| Crystal | Symmetry | Case | Functional | Result |
|---|---|---|---|---|
| wurtzite-derived Zn2PN3 | - | - | r²SCAN | distance from phosphorus to the furthest atom in its first coordination sphere 1.722 angstrom |
| Be2PN3 | Cmc21 | at 10 GPa | r²SCAN | distance from phosphorus to the furthest atom in its first coordination sphere 1.685 angstrom; volume change -3.924 % |
| ordered Ga0.5Al0.5P0.25As0.75 | Fmm2 | +1.5% biaxial strain in the (001) plane | r²SCAN | distance from phosphorus to the furthest atom in its first coordination sphere 2.398 angstrom; lattice strain perpendicular to the (001) planes -1.379 % |
| orthorhombic tungsten monophosphide | - | -1% biaxial strain in the (010) plane | r²SCAN | distance from phosphorus to the furthest atom in its first coordination sphere 2.787 angstrom; lattice strain perpendicular to the (010) planes 0.882 % |